- parallel bilayer GaSe at the midpoint of the sliding path from AbbA BccB to AbbA CaaC, biaxial strain ε = +4%, site order: bottom to top, uppercase = anion: HSE06-D3(BJ) on r2SCAN+rVV10 geometries (remark: not checked against measurements; sensitive to the layer spacing, which this method didn't relax) energy relative to AbbA BccB stacking 26.08 meV per unit cell
- parallel bilayer of GaSe-type GaTe midway between AbbA BccB and AbbA CaaC stacking, stacking sequence read from the bottom up, capital letters denote anions: HSE06-D3(BJ) on r2SCAN+rVV10 geometries (remark: not checked against measurements; sensitive to the layer spacing, which this method didn't relax) energy relative to AbbA BccB stacking 30.80 meV per unit cell